Q: What does DFT-r2SCAN give for lead substituting for aluminum in rhombohedral Sr2CaPt7Al2 [R-3m] (25% Pb)?
A: The density of states within about 0.4 eV of the Fermi level is 0.387 states/eV per atom.

Q: What does DFT-r2SCAN give for a neutral copper-on-tellurium antisite (next to 3 Cu and 1 W) in tetragonal Cu6NbWTe8 [P-4m2] (32-atom cell)?
A: The density of states within about 0.4 eV of the Fermi level is 0.234 states/eV per atom.

Q: What does rVV10 give for antimony substituting for tellurium (site 1 of 3) in trigonal NbW3S5Te3 [P3m1] (1 in 12) (remark: doubtful: the cell isn't fully relaxed)?
A: The density of states within about 0.4 eV of the Fermi level is 0.425 states/eV per atom.

Q: What does HISS+SOC give for a neutral Zn vacancy (8-fold site) in Sr2Zn6Sn3 [P31m] (33-atom cell)?
A: The density of states within about 0.4 eV of the Fermi level is 0.258 states/eV per atom.

Q: What does r2SCAN+rVV10 give for hafnium substituting for iron in L12 Ni3Fe (1 in 8)?
A: The density of states within about 0.4 eV of the Fermi level is 0.568 states/eV per atom, the spin polarisation near the Fermi level is -54.32 %, the net spin moment of the cell is 37.66 μB and the largest spin moment on one atom is 3.284 μB.

Q: What does DFT-HSE06 give for monoclinic La6Pd3PtGe4 [C2]?
A: The density of states within about 0.4 eV of the Fermi level is 0.593 states/eV per atom and the energy of mixing from La3Pd2Ge2 and La3Pt2Ge2 in the Immm structure is 3.381 meV/atom.

Q: What does r2SCAN+SOC give for tantalum substituting for titanium in monoclinic Ti8Co2PdSb4 [C2] (1 in 16)?
A: The density of states within about 0.4 eV of the Fermi level is 0.844 states/eV per atom.

Q: What does revTPSS give for palladium substituting for rhodium in cubic NbRh3 [Pm-3m] (8.33% Pd)?
A: The density of states within about 0.4 eV of the Fermi level is 0.632 states/eV per atom.

Task: estimate the DFT (LDA) result for tetragonal Fe4Al3B2 [P4/mmm].
Answer: density of states within about 0.4 eV of the Fermi level 0.562 states/eV per atom

Q: What does DFT-HSE06 give for Bi substituting for Ge (site 1 of 2) in Pt2Ge [P31m] (1 in 18)?
A: The density of states within about 0.4 eV of the Fermi level is 0.140 states/eV per atom.

Task: estimate the r2SCAN+SOC result for calcium substituting for barium (next to 6 Au and 12 Pt) in orthorhombic Ba2Pt5Au5 [Pmmm] (1 in 4).
Answer: density of states within about 0.4 eV of the Fermi level 0.462 states/eV per atom

Q: What does TM give for Mg substituting for Pt in Pt [Fm-3m] (1 in 27)?
A: The density of states within about 0.4 eV of the Fermi level is 1.336 states/eV per atom.

Q: What does DFT-PBEsol give for sodium substituting for strontium in layered perovskite distrontium ruthenate [I4/mmm] (1 in 10)?
A: The density of states within about 0.4 eV of the Fermi level is 0.466 states/eV per atom.

Task: estimate the DFT (LDA) result for a neutral gold vacancy defect (next to 1 Au, 5 Hf and 4 Rh) in tetragonal Hf2RhAu3 [P4mm] (24-atom cell).
Answer: density of states within about 0.4 eV of the Fermi level 0.458 states/eV per atom

Task: estimate the DFT-HSE06 result for monoclinic MnFe8Pt3 [P2/m] (remark: not the ground state).
Answer: density of states within about 0.4 eV of the Fermi level 0.366 states/eV per atom, spin polarisation near the Fermi level -58.03 % and largest spin moment on one atom 3.968 μB

Task: estimate the DFT-r2SCAN result for phosphorus substituting for germanium (site 4 of 4) in monoclinic ordered Sn0.5Ge0.5 [Cm] (1 in 16).
Answer: density of states within about 0.4 eV of the Fermi level 0.190 states/eV per atom

Q: What does mTASK give for nickel substituting for silicon in hexagonal barium disilicide [P6/mmm] (1 in 24)?
A: The density of states within about 0.4 eV of the Fermi level is 0.368 states/eV per atom.

Q: What does HISS give for Mo substituting for In (6-fold site) in Pt2In3 [P-3m1] (1 in 18)?
A: The density of states within about 0.4 eV of the Fermi level is 0.238 states/eV per atom, the spin polarisation near the Fermi level is 9.88 %, the net spin moment of the cell is 3.682 μB and the largest spin moment on one atom is 2.914 μB.

Q: What does DFT-r2SCAN give for Ga substituting for Si in FeSi [Pm-3m] (1 in 16)?
A: The density of states within about 0.4 eV of the Fermi level is 0.155 states/eV per atom.

Task: estimate the r2SCAN+D3(BJ)-ATM+SOC result for lithium substituting for tantalum (site 1 of 2) in 4Hb-tantalum diselenide [P63/mmc] (1 in 12).
Answer: density of states within about 0.4 eV of the Fermi level 0.511 states/eV per atom

Task: estimate the optB88-vdW result for copper substituting for silicon in hexagonal yttrium disilicide (1 in 16).
Answer: density of states within about 0.4 eV of the Fermi level 0.465 states/eV per atom

Task: estimate the DFT-PBEsol result for cubic Ca3Ru4Ge4 [I-43m].
Answer: density of states within about 0.4 eV of the Fermi level 0.538 states/eV per atom

Task: estimate the DFT-r2SCAN result for a neutral magnesium-on-gold antisite in tetragonal Mg7Au2In [I4/mmm] (50-atom cell).
Answer: density of states within about 0.4 eV of the Fermi level 0.364 states/eV per atom

Q: What does SCAN give for orthorhombic Ag2CuSn [Pmmn]?
A: The density of states within about 0.4 eV of the Fermi level is 0.266 states/eV per atom.

Q: What does optPBE-vdW give for tetragonal YScAg4 [P4/mmm]?
A: The density of states within about 0.4 eV of the Fermi level is 0.458 states/eV per atom.

Task: estimate the DFT-HSE06 result for a neutral oxygen self-interstitial in orthorhombic Ca3Cu2O5 [Immm] (50-atom cell).
Answer: density of states within about 0.4 eV of the Fermi level 0.146 states/eV per atom

Q: What does DFT-r2SCAN give for As substituting for O (3-fold site) in SrCuO2 [Cmcm] (1 in 16)?
A: The density of states within about 0.4 eV of the Fermi level is 0.232 states/eV per atom.

Q: What does DFT-PBEsol give for silver substituting for titanium in B11 TiAu [P4/nmm] (1 in 16)?
A: The density of states within about 0.4 eV of the Fermi level is 0.718 states/eV per atom.

Task: estimate the rVV10 result for phosphorus substituting for carbon (next to 5 Al) in rhombohedral Al4Zr2C5 [R-3m] (20% P).
Answer: density of states within about 0.4 eV of the Fermi level 0.138 states/eV per atom

Q: What does SOGGA give for cubic ZrRh2Cu [Fm-3m]?
A: The density of states within about 0.4 eV of the Fermi level is 0.725 states/eV per atom.

Q: What does DFT-PBEsol give for P substituting for Te (next to 3 Re) in TaRe3S4Te4 [R3m] (1 in 16)?
A: The density of states within about 0.4 eV of the Fermi level is 0.399 states/eV per atom.

Q: What does DFT-r2SCAN give for zinc substituting for gold (site 4 of 4) in orthorhombic Ba2Au5As3 [C222] (1 in 15)?
A: The density of states within about 0.4 eV of the Fermi level is 0.317 states/eV per atom.